Calculated properties

orthorhombic scandium zirconium nickel silicide Sc2ZrNi4Si4 (Immm, No. 71) | mBEEF | D(E) averaged from about 0.4 eV below to about 0.4 eV above EF 0.493 states/eV per atom
monoclinic Ba6NO3F2 (C2/m, No. 12), (010) facet, 17.6 Å film | r2SCAN+D3(BJ)-ATM | surface energy γ 0.5 J/m²
Sr2Ir5Ge4 (Fmmm), neutral Ir vacancy (site 1 of 3), 33-atom cell, from the pure elements | PET-OMat-S (machine-learned potential) | defect formation enthalpy ΔHf 1.3 eV
cubic Hf-Ru-Rh compound Hf2RuRh (Fm-3m, No. 225), (110) facet, 9.1 Å film | r²SCAN | workfunction 4.3 eV
trigonal Ti-Co-Cu compound Ti3Co2Cu (P-3m1, No. 164), (10-10) facet, 3.6 Å film | BEEF-vdW | D(E) averaged from about 0.2 eV below to about 0.2 eV above EF 1.247 states/eV per atom | largest local magnetic moment (spin contribution) 0.000 μ_B
rhombohedral magnesium chromium manganese sulfide Mg2CrMn3S8 (R-3m, No. 166), As_S center (next to 1 Mg and 3 Mn), 1 in 16 | LDA | D(E) averaged from about 0.4 eV below to about 0.4 eV above EF 0.355 states/eV per atom | near-EF spin polarization 72.99 % | total magnetization of the cell 28.99 μ_B | largest local magnetic moment (spin contribution) 4.142 μ_B
tetragonal Mg-Zr compound MgZr (P4/nmm, No. 129), (100) facet, 9.2 Å film | EAM (force field) | surface energy γ 1.2 J/m²
Pt3NiO8 (R-3m), sheet, 1 layer | vdW-DF2 | E_vac − E_VBM 7.6 eV
rhombohedral palladium zinc fluoride PdZnF6 (R-3, No. 148) | r²SCAN | calculated band gap Eg 2.2 eV
cation-ordered orthorhombic ZnTiN2, (010) facet, 13.0 Å film | PBEsol+DMFT | calculated band gap Eg 2.6 eV
cubic francium platinum chloride Fr2PtCl6 (Fm-3m, No. 225), S_Cl center, 1 in 24 | BEEF-vdW | total magnetization of the cell 1 μ_B | largest local magnetic moment (spin contribution) 0.490 μ_B
Hf5S5Se3Te2 (Cm) | r2SCAN+D3(BJ) | volume 25 A^3/atom
TiTa2V3C3 (P3m1) | PET-MAD-S 1.6 (machine-learned potential) | C44 33.00 GPa | ν_VRH 0.339
sillimanite (Al2SiO5), Ge_Al center (6-fold site), 1 in 8 | r²SCAN | cell parameter a 7.777 Å | unit-cell edge length b 5.829 Å | lattice constant c 7.566 Å | ⟨d⟩ from the doped site to its 6 NNs 2.052 Å | volumetric strain based on volume per atom 3.236 %
monoclinic vanadium sulfide V5S8 (C2/m, No. 12), In_V center (site 3 of 3), 1 in 10 | optB88-vdW (remark: doubtful: the cells may be in different spin or electronic states, so their differences needn't come from the stated change) | D(E) averaged from about 0.4 eV below to about 0.4 eV above EF 0.628 states/eV per atom
monoclinic indium gallium antimonide In2GaSb3 (Cm, No. 8), Sb_i^{0} center, 30-atom cell, from the pure elements | PET-OMat-S (machine-learned potential) | defect formation enthalpy ΔHf 2.0 eV
MoSi3C4 (Pmm2), neutral Si vacancy (site 2 of 2), 32-atom cell | MS-PBEl | D(E) averaged from about 0.4 eV below to about 0.4 eV above EF 0.364 states/eV per atom
rhombohedral Sc-Ag-Zn-Al compound Sc4Ag2ZnAl (R-3m, No. 166), Ag_Sc^{0} center (14-fold site), 32-atom cell, from the pure elements | SevenNet-l3i5 (machine-learned potential) | defect formation enthalpy ΔHf 0.5 eV
tetragonal Mg-Ag-In compound Mg5AgIn4 (P4/mmm, No. 123) | r²SCAN | volume 22 A^3/atom
cubic sodium cadmium phosphide NaCdP (F-43m, No. 216) | GGA-PBEsol | volume 21 A^3/atom
CaFeCoC2 (I-4m2), (100) surface, 5.1 Å film | HSE | calculated band gap Eg 0.0 eV
rhombohedral indium chromium aluminum oxide In2CrAlO6 (R3, No. 146) | HSE | largest local magnetic moment (spin contribution) 2.597 μ_B
Fr2CuF5 (P4/mmm) | GGA-PBEsol (remark: doubtful: the cell's symmetry or starting geometry may have kept it from a lower structure) | D(E) averaged from about 0.4 eV below to about 0.4 eV above EF 0.298 states/eV per atom | near-EF spin polarization 63.57 %
tetragonal Sn5SSe4 (I4/mmm, No. 139) | GGA-PBEsol | C44 16.69 GPa | ν_VRH 0.274 | longitudinal wave velocity of the polycrystalline aggregate 4.005 km s⁻¹ | shear sound speed (polycrystalline) 2.234 km s⁻¹ | elastic Debye temperature θD 250.8 K
MgNi2Si2 (I4/mmm), (100) surface, 11.4 Å film | HSE (remark: doubtful: it includes the strain energy of another functional's geometry) | surface energy γ 1.4 J/m²
tetragonal manganese aluminum silicide MnAlSi (P4/nmm, No. 129), (001) facet, 11.4 Å film | GGA-PBEsol | mean distance to the closest neighbouring atom 2.462 Å | extent of the slab's atomic coordinates along the surface normal 9.298 Å | minimum distance between any two atoms 2.400 Å
Pt2Au3Ag2 (C2/m), (100) surface, 9.5 Å film | r²SCAN | calculated band gap Eg 0.0 eV
trigonal Cd2Hg2SSe3 (P3m1, No. 156), (11-20) facet, 4.3 Å film | HISS | electron affinity χ 3.6 eV
tetragonal Mg-Hf-Rh-Zn compound MgHfRh4Zn2 (P4/mmm, No. 123) | GGA-PBEsol | D(E) averaged from about 0.4 eV below to about 0.4 eV above EF 0.411 states/eV per atom
rhombohedral vanadium molybdenum fluoride VMoF6 (R-3, No. 148) | PET-OMat-S (machine-learned potential) | polycrystalline shear modulus in the Voigt-Reuss-Hill approximation 19.89 GPa | VRH-averaged elastic modulus E 40.67 GPa | C11 40.11 GPa | C12 -19.06 GPa | C13 18.30 GPa | C33 60.91 GPa
orthorhombic Li4OBr2 (Fmmm, No. 69) | GGA-PBEsol | volume 15 A^3/atom
monoclinic Ca-La-Ni-Ga compound CaLa2Ni4Ga2 (C2/m, No. 12), (110) facet, 7.6 Å film | MS-B86bl | workfunction 2.6 eV